DFT results

Free holes in Zr₂SrF₁₀ (#15) was studied in HSE06 + spin-orbit coupling (remark: The holes are so heavy that they may hop rather than move in bands, which the calculation assumes), where its Seebeck coefficient at 300 K (doping 1e+18 per cm³) equals 751 μV/K, its Seebeck coefficient at 300 K (doping 1e+19 per cm³) equals 552 μV/K, its Seebeck coefficient at 300 K (doping 1e+20 per cm³) equals 355 μV/K and its Seebeck coefficient at 300 K (doping 1e+21 per cm³) equals 162 μV/K.

Within HSE06 + spin-orbit coupling, conduction electrons in SnAu₂SrSe₄ (#23) is found to have a highest power factor over relaxation time (300 K) of 12 ×10¹⁰ W/(m K² s), a highest power factor over relaxation time (600 K) of 23 ×10¹⁰ W/(m K² s) and a highest power factor over relaxation time (900 K) of 28 ×10¹⁰ W/(m K² s).